Calculated properties

free sheet of graphene, one impact of a neutral 25 eV Xe atom, incident along the normal, on a line that passes 1.10 Å from C at the top and 1.11 Å from C at the top, slab at 0 K, at the moment of the greatest force on the projectile | r2SCAN (remark: not checked against measurements; one trajectory, not a mean) | potential energy (relative to the slab at rest and the projectile far away) 9.85 eV
Si₀.₅Ge₀.₅(100)-(2×1):Cl surface with one Cl bonded to each dimer atom, one impact of a neutral 25 eV Ar atom, incidence normal to the surface, impact site 0.1 Å from the uppermost Si atom, passing 0.64 Å from Cl sitting 1.9 Å above the top and 0.10 Å from Si sitting at the top, target at 0 K, taken at the strongest force on the projectile | PBEsol on r2SCAN geometries (remark: not checked against measurements; one trajectory, not a mean) | potential energy (relative to the slab at rest and the projectile far away) 10.84 eV
bare TiN(100), one impact of a neutral 50 eV Ar atom, incident at 30° from the normal, on a line that passes 0.06 Å from N at the top and 1.98 Å from Ti 0.2 Å below the top, slab at 0 K, at the moment of the greatest force on the projectile | RPBE on r2SCAN geometries (remark: not checked against measurements; one trajectory, not a mean) | potential energy (relative to the slab at rest and the projectile far away) 19.01 eV
reconstructed adsorbate-free β-Si₃N₄(0001), one impact of a neutral 25 eV Ar atom, impacting along the normal, in-plane distances 0.67 Å from N (0.5 Å below the top) and 1.64 Å from Si (0.9 Å below the top), at 0 K, when the force on the projectile peaks | r2SCAN+rVV10 on r2SCAN geometries (remark: not checked against measurements; one trajectory, not a mean) | potential energy (relative to the slab at rest and the projectile far away) 8.74 eV
two-dimensional WSe₂ monolayer, one impact of a neutral 5 eV O atom, normal incidence, impact line 0.51 Å from a top Se atom and 1.48 Å from a W atom 1.7 Å below the top, slab at 0 K, at peak force on the projectile | RPBE on r2SCAN geometries (remark: not checked against measurements; one trajectory, not a mean) | potential energy (relative to the slab at rest and the projectile far away) 4.12 eV
pristine (1̄11) facet of m-HfO₂, one impact of a neutral 25 eV C atom, impacting along the normal, in-plane distances 0.80 Å from O (1.2 Å below the top) and 1.59 Å from Hf (1.2 Å below the top), at 0 K, when the force on the projectile peaks | r2SCAN (remark: not checked against measurements; one trajectory, not a mean) | potential energy (relative to the slab at rest and the projectile far away) 9.16 eV
initially bare Si(100), with buckled dimers (p(2×2)), after adding 10.2 Cl per nm², one impact of a neutral 35 eV Ar atom, incident along the normal, aimed at a point 0.1 Å from the highest Si atom, on a line that passes 1.85 Å from Cl 1.0 Å above the top and 0.10 Å from Si at the top, slab at 0 K, at the moment of the greatest force on the projectile | r2SCAN+rVV10 on r2SCAN geometries (remark: not checked against measurements; one trajectory, not a mean) | potential energy (relative to the slab at rest and the projectile far away) 20.51 eV
isolated h-BN monolayer, one impact of a neutral 25 eV F atom, incident along the normal, on a line that passes 0.71 Å from B at the top and 0.73 Å from N at the top, slab at 0 K, at the moment of the greatest force on the projectile | r2SCAN (remark: not checked against measurements; one trajectory, not a mean) | potential energy (relative to the slab at rest and the projectile far away) 11.99 eV
reconstructed variant of F-bearing amorphous Al₂O₃, one impact of a neutral 15 eV Ar atom, perpendicular incidence, impact site 0.1 Å from the centre of the largest hollow among the top atoms, path missing Al (1.4 Å below the top) by 0.39 Å and O (0.9 Å below the top) by 1.55 Å, slab temperature 0 K, at the time of peak projectile force | r2SCAN+rVV10 on r2SCAN geometries (remark: not checked against measurements; one trajectory, not a mean; a learned potential made the glass) | potential energy (relative to the slab at rest and the projectile far away) 9.02 eV
bare Cu(111), one impact of a neutral 35 eV Ar atom, incident along the normal, aimed at a point 0.1 Å from the middle of the widest gap between the top atoms, on a line that passes 1.36 Å from Cu at the top and 1.47 Å from Cu at the top, slab at 0 K, at the moment of the greatest force on the projectile | RPBE on r2SCAN geometries (remark: not checked against measurements; one trajectory, not a mean) | potential energy (relative to the slab at rest and the projectile far away) 18.02 eV
pristine Ru(0001), one impact of a neutral 5 eV Cl atom, impact along the surface normal, target point offset 0.1 Å from the highest Ru, initial lateral distances 0.10 Å to top Ru and 1.48 Å to subsurface Ru (2.0 Å deep), substrate temperature 0 K, at the time of maximum force on the incident particle | RPBE on r2SCAN geometries (remark: not checked against measurements; one trajectory, not a mean) | potential energy (relative to the slab at rest and the projectile far away) 3.85 eV
bare amorphous InGaZnO4, one impact of a neutral 15 eV Ar atom, incident along the normal, aimed at a point 0.1 Å from the middle of the widest gap between the top atoms, on a line that passes 1.13 Å from O 1.8 Å below the top and 1.83 Å from Zn 2.4 Å below the top, slab at 0 K, at the moment of the greatest force on the projectile | r2SCAN (remark: not checked against measurements; one trajectory, not a mean; a learned potential made the glass) | potential energy (relative to the slab at rest and the projectile far away) 3.61 eV
Mo(110)(2×1)-O at half-monolayer coverage, threefold-hollow sites, one impact of a neutral 50 eV Ar atom, incident along the normal, on a line that passes 0.97 Å from Mo 0.1 Å below the top and 1.70 Å from Mo at the top, slab at 0 K, at the moment of the greatest force on the projectile | PBEsol on r2SCAN geometries (remark: not checked against measurements; one trajectory, not a mean) | potential energy (relative to the slab at rest and the projectile far away) 23.14 eV
a-SiO₂ bearing 4.1 Si–CH₃ groups per nm², one impact of a neutral 25 eV Ar atom, incident along the normal, on a line that passes 0.98 Å from H 1.2 Å above the top and 1.54 Å from H 1.4 Å above the top, slab at 0 K, at the moment of the greatest force on the projectile | RPBE on r2SCAN geometries (remark: not checked against measurements; one trajectory, not a mean; a learned potential made the glass) | potential energy (relative to the slab at rest and the projectile far away) 11.44 eV
AlN(0001) surface with NH₂ on 75 % of the outermost Al atoms and NH₃ on the remaining 25 %, one impact of a neutral 25 eV Ar atom, incidence along the normal, impact parameter b = 0.75 Å to H at height 0.6 Å above the top and b = 0.90 Å to H at height 0.5 Å above the top, aimed 0.1 Å from the highest Al atom, slab at 0 K, at maximum projectile force | PBEsol on r2SCAN geometries (remark: not checked against measurements; one trajectory, not a mean) | potential energy (relative to the slab at rest and the projectile far away) 7.93 eV
two-dimensional MoS₂ monolayer, one impact of a neutral 25 eV Ne atom, normal incidence, aim line 1.44 Å off one topmost S and 1.89 Å off a second topmost S, 0 K, frame of greatest force on the projectile | PBEsol on r2SCAN geometries (remark: not checked against measurements; one trajectory, not a mean) | potential energy (relative to the slab at rest and the projectile far away) 7.04 eV